When tetragonal rubidium calcium bismuth iodide (Rb2CaBiI) (P4/nmm) (temperature: 300, bands: hse06, carriers: electrons, doping: 19) is calculated with r2SCAN's bands fitted to HSE06's (with spin-orbit coupling), the band gap used in the calculation (HSE06 with spin-orbit coupling) is 1.40 eV.

We ran r2SCAN's bands fitted to HSE06's (with spin-orbit coupling) on ZnBe4S5 (Cmc21) (temperature: 300, bands: hse06, carriers: holes, doping: 19) and found that its band gap used in the calculation (HSE06 with spin-orbit coupling) is 4.72 eV.

When NaLiS (P4/nmm) (temperature: 300, bands: hse06, carriers: holes, doping: 19) is calculated with r2SCAN's bands fitted to HSE06's (with spin-orbit coupling), the band gap used in the calculation (HSE06 with spin-orbit coupling) is 4.17 eV.

We ran r2SCAN's bands fitted to HSE06's (with spin-orbit coupling) on Na3Sc7S12 (C2/m) (temperature: 300, bands: hse06, carriers: holes, doping: 19) and found that its band gap used in the calculation (HSE06 with spin-orbit coupling) is 2.29 eV.

When orthorhombic rubidium potassium platinum telluride (RbKPtTe2) (Imm2) (temperature: 300, bands: hse06, carriers: holes, doping: 19) is calculated with r2SCAN's bands fitted to HSE06's (with spin-orbit coupling), the band gap used in the calculation (HSE06 with spin-orbit coupling) is 1.47 eV.

We ran r2SCAN's bands fitted to HSE06's (with spin-orbit coupling) on orthorhombic CuBe2BS4 (Pmn21) (temperature: 300, bands: hse06, carriers: holes, doping: 19) and found that its band gap used in the calculation (HSE06 with spin-orbit coupling) is 3.65 eV.

When monoclinic PdGeS3 (C2/m) (temperature: 300, bands: hse06, carriers: holes, doping: 19) is calculated with r2SCAN's bands fitted to HSE06's (with spin-orbit coupling), the band gap used in the calculation (HSE06 with spin-orbit coupling) is 2.67 eV.

When tetragonal lutetium silver cadmium telluride (LuAgCd2Te4) (I-42m) (temperature: 300, bands: hse06, carriers: electrons, doping: 19) is calculated with r2SCAN's bands fitted to HSE06's (with spin-orbit coupling), the band gap used in the calculation (HSE06 with spin-orbit coupling) is 2.09 eV.

We ran r2SCAN's bands fitted to HSE06's (with spin-orbit coupling) on hexagonal TaHS2 (P63/mmc) (temperature: 300, bands: hse06, carriers: holes, doping: 19) and found that its band gap used in the calculation (HSE06 with spin-orbit coupling) is 2.62 eV.

We ran r2SCAN's bands fitted to HSE06's (with spin-orbit coupling) on defect chalcopyrite ZnGa2Se4 (I-4) (temperature: 300, bands: hse06, carriers: holes, doping: 19) and found that its band gap used in the calculation (HSE06 with spin-orbit coupling) is 2.38 eV.

We ran r2SCAN's bands fitted to HSE06's (with spin-orbit coupling) on monoclinic palladium chloride (PdCl2) (C2/m) (temperature: 300, bands: hse06, carriers: holes, doping: 19) and found that its band gap used in the calculation (HSE06 with spin-orbit coupling) is 2.21 eV.

When Rb2PtTe2 (Immm) (temperature: 300, bands: hse06, carriers: holes, doping: 19) is calculated with r2SCAN's bands fitted to HSE06's (with spin-orbit coupling), the band gap used in the calculation (HSE06 with spin-orbit coupling) is 1.56 eV.

We ran r2SCAN's bands fitted to HSE06's (with spin-orbit coupling) on spinel Mg2GeO4 (temperature: 300, bands: hse06, carriers: electrons, doping: 19) and found that its band gap used in the calculation (HSE06 with spin-orbit coupling) is 5.24 eV.

We ran r2SCAN's bands fitted to HSE06's (with spin-orbit coupling) on rhombohedral ordered Mg0.5Hg0.5O (R-3m) (temperature: 300, bands: hse06, carriers: holes, doping: 19) and found that its band gap used in the calculation (HSE06 with spin-orbit coupling) is 3.17 eV.

When La2InAlH12 (R-3) (temperature: 300, bands: hse06, carriers: holes, doping: 19) is calculated with r2SCAN's bands fitted to HSE06's (with spin-orbit coupling), the band gap used in the calculation (HSE06 with spin-orbit coupling) is 2.74 eV.

We ran r2SCAN's bands fitted to HSE06's (with spin-orbit coupling) on tetragonal La2O2Te (I4/mmm) (temperature: 300, bands: hse06, carriers: holes, doping: 19) and found that its band gap used in the calculation (HSE06 with spin-orbit coupling) is 2.58 eV.

When LiBiS2 (R-3m) (temperature: 300, bands: hse06, carriers: holes, doping: 19) is calculated with r2SCAN's bands fitted to HSE06's (with spin-orbit coupling), the band gap used in the calculation (HSE06 with spin-orbit coupling) is 1.29 eV.

We ran r2SCAN's bands fitted to HSE06's (with spin-orbit coupling) on tetragonal InTiSbO6 (P42nm) (temperature: 300, bands: hse06, carriers: holes, doping: 19) and found that its band gap used in the calculation (HSE06 with spin-orbit coupling) is 3.75 eV.

When Cd4ZnTe5 (I-4) (temperature: 300, bands: hse06, carriers: electrons, doping: 19) is calculated with r2SCAN's bands fitted to HSE06's (with spin-orbit coupling), the band gap used in the calculation (HSE06 with spin-orbit coupling) is 1.39 eV.

When trigonal lanthanum indium aluminum hydride (La3InAl2H18) (P-3) (temperature: 300, bands: hse06, carriers: holes, doping: 19) is calculated with r2SCAN's bands fitted to HSE06's (with spin-orbit coupling), the band gap used in the calculation (HSE06 with spin-orbit coupling) is 3.13 eV.

We ran r2SCAN's bands fitted to HSE06's (with spin-orbit coupling) on monoclinic GaPN2 (Cc) and found that its band gap used in the calculation (HSE06 with spin-orbit coupling) is 2.97 eV.

When trigonal lutetium copper telluride (LuCuTe2) (P3m1) (temperature: 600, bands: hse06, carriers: electrons, doping: 20) is calculated with r2SCAN's bands fitted to HSE06's (with spin-orbit coupling), the band gap used in the calculation (HSE06 with spin-orbit coupling) is 0.95 eV.

When wolframite InTaO4 (temperature: 300, bands: hse06, carriers: holes, doping: 19) is calculated with r2SCAN's bands fitted to HSE06's (with spin-orbit coupling), the band gap used in the calculation (HSE06 with spin-orbit coupling) is 5.33 eV.

We ran r2SCAN's bands fitted to HSE06's (with spin-orbit coupling) on trigonal LiRhSeS (P3m1) (temperature: 300, bands: hse06, carriers: holes, doping: 19) and found that its band gap used in the calculation (HSE06 with spin-orbit coupling) is 1.65 eV.

When orthorhombic BeICl (I212121) (temperature: 300, bands: hse06, carriers: holes, doping: 19) is calculated with r2SCAN's bands fitted to HSE06's (with spin-orbit coupling), the band gap used in the calculation (HSE06 with spin-orbit coupling) is 5.18 eV.

We ran r2SCAN's bands fitted to HSE06's (with spin-orbit coupling) on tetragonal potassium tantalum nitride (KTaN2) (I-42d) (temperature: 300, bands: hse06, carriers: holes, doping: 19) and found that its band gap used in the calculation (HSE06 with spin-orbit coupling) is 3.65 eV.

We ran r2SCAN's bands fitted to HSE06's (with spin-orbit coupling) on rhombohedral sodium indium sulfide (NaInS2) (R-3m) (temperature: 300, bands: hse06, carriers: holes, doping: 19) and found that its band gap used in the calculation (HSE06 with spin-orbit coupling) is 2.80 eV.

We ran r2SCAN's bands fitted to HSE06's (with spin-orbit coupling) on Ga2Al4O9 (C2/c) (temperature: 300, bands: hse06, carriers: holes, doping: 19) and found that its band gap used in the calculation (HSE06 with spin-orbit coupling) is 6.27 eV.

When cubic CdS (F-43m) is calculated with r2SCAN's bands fitted to HSE06's (with spin-orbit coupling), the band gap used in the calculation (HSE06 with spin-orbit coupling) is 2.08 eV.

When cubic copper tantalum palladium telluride (Cu3TaPdTe4) (P-43m) (temperature: 300, bands: hse06, carriers: holes, doping: 19) is calculated with r2SCAN's bands fitted to HSE06's (with spin-orbit coupling), the band gap used in the calculation (HSE06 with spin-orbit coupling) is 1.45 eV.

When monoclinic Bi3Se2S2Cl (C2/m) is calculated with r2SCAN's bands fitted to HSE06's (with spin-orbit coupling), the band gap used in the calculation (HSE06 with spin-orbit coupling) is 0.44 eV.

We ran r2SCAN's bands fitted to HSE06's (with spin-orbit coupling) on monoclinic Be2GeO4 (P21/c) (temperature: 300, bands: hse06, carriers: electrons, doping: 19) and found that its band gap used in the calculation (HSE06 with spin-orbit coupling) is 6.41 eV.